Simulation summary

Crystal  Case  Theory  Remark  Result
transition state for diffusion of N into the Al-terminated θ-CuAl2(001) surface  N loading 9.6 atoms/nm² (7 per cell), one atom—the most weakly bound—between its preferred sites ≤ 2.15 Å and 2.15–5 Å deep, rest of the layer on the surface  rev-vdW-DF2  the layer reconstructs the surface, and other reconstructions may be lower; a whole plane shifted sideways, so it may depend on the slab's size; the saddle leads to a state with another adatom moved  vertical position of N above the clean surface's outermost atoms -0.78 Å; distance between N and the closest Al atom 1.83 Å; distance between N and the closest Cu atom 2.25 Å; distance d_N–N to the nearest neighbouring N of the overlayer 2.71 Å; Bader charge of the nitrogen atom -2.11 e
interstitial N atom beneath the Al3Ti(110) surface with Al termination  least tightly bound of 7 adsorbed N per cell (10.0 per nm²), incorporated at its most favorable site 2.15 to 5 Å into the slab, with the others kept on the surface  rev-vdW-DF2  the layer reconstructs the surface, and other reconstructions may be lower; a whole plane shifted sideways, so it may depend on the slab's size  vertical position of N above the clean surface's outermost atoms -2.51 Å; distance between N and the closest Al atom 1.91 Å; distance between N and the closest Ti atom 2.04 Å; distance d_N–N to the nearest neighbouring N of the overlayer 3.12 Å; Bader charge of the nitrogen atom -2.29 e